First-principles data

Compound; System; Method; Remark; (0/-2) charge transition level above the VBM of 4H-SiC [eV]
Si vacancy near the SiO2/4H-SiC(1-100) interface; 1.9 Å into the 4H-SiC from interface 1, at a site bonded to 4 C; HISS; "one site in one model; the defect moves or rebonds away from this site; a broken-symmetry spin state; the same calculation in HSE06 missed its lab check"; 2.73